First-principles data

compound	space group	case	method	remark	result	measured
rubidium aluminum oxide Rb3Al11O18	C2/m, No. 12	-	r²SCAN+rVV10	-	volume 11.8 Å³ per atom	-
W2CuAc2La4O13Cl5(010) slab	P-1, No. 2	-	r²SCAN+rVV10	-	surface energy 0.74 J/m²	-
Zr16Au17In15 intermetallic	Fmm2, No. 42	-	r²SCAN	-	formation energy -0.52 eV per atom	-
manganese titanium oxide MnTiO4	P42/m, No. 84	-	r²SCAN+U	-	bulk modulus 132 GPa	-
indium antimonide-IV(001) slab	Cmcm, No. 63	-	RPBE	-	work function 4.43 eV	InSb (F-43m): work function = 4.77 eV (300 K, photoelectric emission)
titanium fluoride Ti7F27	P1, No. 1	-	r²SCAN+U+rVV10	-	formation energy -3.55 eV per atom	-
RhSn2 intermetallic	I4/mcm, No. 140	(321) surface plane	r²SCAN	-	surface energy 0.93 J/m²	-
lithium copper tantalum selenide LiCu2TaSe4	P-42m, No. 111	(001) surface plane	r²SCAN	may be polar	surface energy 0.51 J/m²	-
Sr2Y2C5N10	C2/m, No. 12	-	r²SCAN	-	formation energy -0.94 eV per atom	-
cadmium zinc oxide Cd3ZnO4	P-43m, No. 215	ion: O, by: vacancy, directions: 3	HSE06 (on a learned potential's structures, which DFT didn't relax again where its forces were small, with any size correction from that potential's own relaxations, and in HSE06's lattice)	here with no correction for the supercell's size	migration barrier for O by vacancies in all three directions, by HSE06 0.96 eV	-
V8C3O	P2, No. 3	-	r²SCAN	-	density 5.97 g/cm³; cohesive energy 6.05 eV/atom; states at Fermi level 0.425 per eV per atom	-
cesium scandium arsenide Cs3ScAs2	Ibam, No. 72	(110) surface plane	r²SCAN	-	surface energy 0.21 J/m²	-